Calculated properties

DFT-HSE06 predicts that TlAl7Ir2Ba2 (space group P2/m) has a volume of 22.1 Å³/atom.
SCAN predicts that AlW4GeC2 (space group P-6m2) (remark: doubtful: it includes the strain energy of another functional's geometry) has an energy of formation of 0.19 eV/atom.
r²SCAN+D3(BJ) gives C24H15F6O8PTe8 (space group P-1) a lowest optical phonon at the zone centre (negative if imaginary) of -1005 cm⁻¹.
DFT-HSE06 predicts that MgGeAl2In2O8 (space group Cm) has a calculated band gap of 2.87 eV.
DFT-PBEsol gives Cs2RbTaS2Se2 (space group P2) an energy of formation of -1.19 eV/atom.
GFN1-xTB (tight binding) gives SiGe7 (space group P-4m2) a volume of 24.0 Å³/atom.
SevenNet-l3i5 (machine-learned potential) gives double perovskite strontium aluminum niobate a longitudinal speed of sound in a polycrystal of 7.396 km/s, a transverse speed of sound in a polycrystal of 4.171 km/s and an elastic Debye temperature of 599.4 K.
DFT-HSE06 predicts that FeRuSrO6 (space group P-31c) (-3% equibiaxial strain in (0001)) has a largest spin moment on one atom of 2.648 μB and a mean in-plane stress, positive in tension of -8.499 GPa.